With PET-MAD-S 1.6 (machine-learned potential), we obtain for Ti6N (space group P-31m, no. 162) a shear modulus (Hill average) of 60.91 GPa, a Young's modulus (Hill average) of 156.9 GPa, an elastic constant C11 of 199.0 GPa, an elastic constant C12 of 97.70 GPa, an elastic constant C13 of 65.40 GPa and an elastic constant C33 of 259.5 GPa. With HSE06 hybrid DFT, we obtain for Ga4AlP4As (space group I-4m2, no. 119) a volume of 21 Å³/atom.